[DFT (r2SCAN)] amorphous InGaZnO4, O atom (bonded to 3 In and 1 Ga; to 2 In and 1 Ga without the defect; 3.44 Å from the defect) at interstitial H (charge -1; as a hydroxyl; nearest metals Zn at 2.4 Å, Zn at 2.6 Å, In at 2.8 Å, In at 2.8 Å and In at 2.9 Å) (remark: not checked against measurements; a learned potential made the glass; it may ionize in a larger cell; metals trap two of the electrons, and in HSE06 such forms are almost never as stable as charge +1; without the cell's charged background, about 0.2 eV higher per unit of positive charge; with the core hole its sign may differ): initial-state contribution to the O 1s binding energy shift from the average over O atoms in the defect-free film = 0.15 eV, initial-state oxygen 1s core-electron binding energy minus that of the same atom without the defect = -0.05 eV
[transition-state theory on ωB97M-V//r2SCAN+rVV10] a-SiO2 with an OH site density of 4.1 sites/nm², 2,2,6,6-tetramethyl-3,5-heptanedione (enol) adsorbed, lateral cell area: 1.45 nm² (remark: not checked against measurements; one patch of a glass that a learned potential made; the slab has a lower form): Arrhenius E_des for intact molecular desorption at 250 °C = 1.20 eV, log10 of the molecular desorption rate constant in s⁻¹ at 150 °C = 4.2, log10 of the molecular desorption rate constant in s⁻¹ at 250 °C = 6.9, log10 of the molecular desorption rate constant in s⁻¹ at 350 °C = 8.8, log10 of the molecular desorption rate constant in s⁻¹ at 450 °C = 10.1
[RPBE] Σ17[1-10](334) symmetric tilt GB in BCC Mo (remark: the same calculation in r2SCAN missed its lab check): σGB (grain boundary energy) = 1.782 J/m^2
[transition-state theory on rev-vdW-DF2//r2SCAN+rVV10] O-covered Ru(0001) (8.9 O atoms per nm² on the terrace), etch step *RuO2 + *O → RuO3(g) (the Ru is an adatom, and takes O from the terrace), lateral cell area of 1.01 nm² (remark: not checked against measurements; the products lie above the transition state): log10 of the rate constant for crossing the barrier (in s⁻¹) at 25 °C = 5.2, log10 of the rate constant for crossing the barrier (in s⁻¹) at 250 °C = 8.6, log10 of the rate constant for crossing the barrier (in s⁻¹) at 600 °C = 10.5